Computed values

We ran LAK on Na3PS2Se2 (Cc, No. 9) (P1 ordering) (remark: doubtful: it includes the strain energy of another functional's geometry) and found that its ΔE vs. Fmm2 order is 3.648 meV/atom.